{"formula": "Y3Ru3Ga8", "sg": "C2/m", "case": "Fe_Ru center (4-fold site), 1 in 6", "xc": "r²SCAN+rVV10", "energy of substitution [eV]": 0.5}
{"formula": "MgCu4Zn3", "sg": "P4/mmm", "case": "In substituting for Zn (site 3 of 3), 1 in 12", "xc": "MACE-MPA-0 (machine-learned potential)", "energy of substitution [eV]": 0.5}
{"formula": "Sn3Ge5SeTe7", "sg": "P1", "case": "Sb substituting for Te (site 2 of 7), 1 in 14", "xc": "DFT-LDA", "remark": "doubtful", "energy of substitution [eV]": 0.4}
{"formula": "Sr4PdZn3", "sg": "Pmm2", "case": "Au_Zn center (site 3 of 3), 1 in 12", "xc": "hybrid DFT (HSE06)", "remark": "doubtful: it includes the strain energy of another functional's geometry", "energy of substitution [eV]": -1.2}